compound, symmetry, case, theory, remark, result
Ag7Cu2, C2/m, -, LDA, -, DOS within ~0.2 eV of E_F 0.269 states/eV per atom
Sr₂Pt₅Ag₅, Pmmm, "Cu_Ag (12-fold site), 1 out of 10", LDA, -, DOS within ~0.4 eV of E_F 0.398 states/eV per atom
Y₈GeP₃S₄, R3̄m, "neutral V_S (site 1 of 2), 32 atoms per supercell, pure elements as reference", SevenNet-l3i5 (machine-learned potential), -, formation energy E_f 4.35 eV
IrW₃O₈, Immm, -, OFR2, doubtful: it includes the strain energy of another functional's geometry, heat of formation -1.66 eV per atom
YPd₂Sn, P6₃/mmc, "neutral Sn_Y, 32 atoms per supercell, pure elements as reference", MACE-MPA-0 (machine-learned potential), -, formation energy E_f 1.81 eV
Ba₂Au₃Zn₄Sn, C222, "Cu_Zn (site 2 of 3), 1 out of 12", r2SCAN+rVV10, -, substitution energy 0.55 eV
Pb₃S₂Se, P2₁/m, "(010) surface, 8.4 Å thick layer", LDA, -, calculated energy gap 1.21 eV
TiMo₃S₇Te, P3m1, "neutral V_S (site 5 of 7), 36 atoms per supercell, pure elements as reference", HSE06, doubtful: it includes the strain energy of another functional's geometry, formation energy E_f 3.34 eV